Calculated properties

| Formula | Symmetry | System | Theory | Remark | Result |
|---|---|---|---|---|---|
| bixbyite In$_2$O$_3$ | - | indium vacancy, charge +2, spin 3/2, on the In site with 6 O at a mean 2.19 Å, about C2 symmetry, nucleus: In with 6 O at 2.13 to 2.20 Å, 2.17 Å from the atom with the most spin, mean of 2 alike | r2SCAN on HSE06 geometries | a lower, rearranged state exists; the state is in doubt; the ground state is unsure | C$_Q$(¹¹⁵In) -113 MHz; site spin magnetisation (Voronoi-cell integration) -0.004 electrons |
| GaInO$_4$Zn | No. 10 | gold-for-gallium substitution, Ga and Zn ordered in rows, charge +1, spin 1/2, about Cs symmetry, nucleus: In with 6 O at 2.13 to 2.23 Å, 4.85 Å from the atom with the most spin, mean of 2 alike | DD-PBE0 on HSE06 geometries | the sign means little, as η is near 1 | C$_Q$(¹¹⁵In) 160 MHz |